Simulation summary

We ran DFT (r2SCAN) on monoclinic Ni$_2$Pd in P2/m and found that its ρ is 10.10 g/cm³, its decomposition energy ΔE$_d$ (compound minus competing phases) is 48 meV/atom, its atomization energy per atom is 4.41 eV/atom and its Fermi-level density of states is 0.80 per eV per atom.

When trigonal C$_3$Nb$_4$Sb$_2$ in P-3m1 is calculated with r²SCAN+rVV10, the ρ is 7.57 g/cm³, the atomization energy per atom is 6.72 eV/atom and the Fermi-level density of states is 0.412 per eV per atom.